Calculated properties

Calculations on Y5AlSi6O21 (space group C2) with PBEsol yield a bulk elastic modulus of 141 GPa. With r2SCAN+U, we obtain for Ba<sub>6</sub>Cm<sub>2</sub>Mo<sub>3</sub>O<sub>18</sub> (space group R-3) an OER overpotential of 0.84 V, a Gibbs free energy change for converting adsorbed OH to adsorbed O of 2.07 eV, an OH adsorption free energy of 1.50 eV and an absolute difference between 1.6 eV and the free energy change of the OH-to-O step of 0.47 eV. Calculations on ScAu2In (space group Cmcm) with r²SCAN yield a bulk elastic modulus of 101 GPa. Calculations on Ge<sub>2</sub>Si<sub>17</sub> (space group Imma) with HSE06 yield a magnetization M of 0.00 Bohr magnetons per atom.